DFT results

Compound & System & Method & Remark & Infrared intensity (per cell, field normal to the surface) [km/mol] \\
\hline
hydroxylated α-cristobalite SiO$_{2}$(101) (single silanols, 4.9 OH/nm²) & band of the Si-O stretch of OH bonded to Si (mixed with the bend of OH bonded to Si; the lower in wavenumber of 2 such; one mode per cell) at the reacting site after the step O-MoCl4* + BEt3 → O-MoEtCl3* + BEt2Cl (earlier: MoCl5 binds at O-H and loses Cl as HCl), A$_{cell}$ = 1.6 nm² & rev-vdW-DF2 & not checked against measurements; the product may have lower forms & 0.8 \\